Formula	Symmetry	System	Functional	Remark	Result	measured
ZrFeZn₄	No. 216	Ni_Fe, substitution level 1/4	PBEsol	-	substitution energy 0.42 eV	-
RuO2	P42/mnm	(110) surface, 15.8 Å film	HSEsol	-	calculated band gap 0.00 eV	bulk RuO2 (rutile, P42/mnm): band gap 0 eV (metallic, no gap)
Ni₄Zn	No. 87	(110) slab, 11.7 Å thin film	PBEsol	-	density of states within about 0.2 eV of the Fermi level 1.428 states/eV per atom; spin polarisation near the Fermi level -61.98 %; largest spin moment on one atom 0.556 μB	-
Cd5HgSeTe5	P3m1	neutral Cd vacancy (site 4 of 5), 36-atom cell	r2SCAN+rVV10	doubtful	net spin moment of the cell 0.144 μB; largest spin moment on one atom 0.021 μB	-
InGa₄P₂As₃	No. 119	(100) slab, 8.0 Å thin film	r2SCAN+D4	doubtful: it includes the strain energy of another functional's geometry	surface energy 0.86 J/m²	-
Mg3Hf2	R-3m	(11-20) surface, 11.1 Å film	r2SCAN	-	density of states within about 0.2 eV of the Fermi level 0.641 states/eV per atom	-
α-V2O5	Pmmn	H substituting for O (1-fold site), 5% H	PBEsol+DMFT	-	largest lasting moment of a d shell in the paramagnet 0.689 μB; largest instantaneous moment of a d shell 1.598 μB	-
rock-salt ZnO	Fm-3m	Y substituting for Zn, 3.7% Y	r2SCAN	-	lattice constant a 4.308 Å; mean distance from the doped site to its 6 nearest neighbours 2.230 Å; change in volume per atom 2.873 %	-
Zr4TiZn	P4/mmm	(110) surface, 8.7 Å film	SG4	-	work function 3.77 eV	-
SrSnF6	Fm-3m	-	r2SCAN	-	volume 21.0 Å³ per atom	-
Sr₂ScAgTe₄	No. 10	-	HSE06	-	mean distance from Sr to its 6 nearest neighbours 3.305 Å	-
Hf₃ZrN₂	No. 164	O_N (next to 6 Hf), substitution level 1/12	r2SCAN+rVV10	-	substitution energy -1.43 eV	-
C15 ScIr₂	No. 227	Lu_Sc, substitution level 1/8	LDA	-	density of states within about 0.4 eV of the Fermi level 0.802 states/eV per atom	-
CdZnSnSe₄	No. 82	Nb_Sn, substitution level 1/5	r2SCAN+D3(BJ)-ATM	-	net spin moment of the cell 1 μB; largest spin moment on one atom 0.639 μB	-
CoPt₂Pd₂	No. 139	(110) slab, 7.6 Å thin film	PBEsol	-	magnetic moment 0.62 μB per atom	-
LiMnF4	P21/c	-	WC	-	largest spin moment on one atom 3.608 μB	-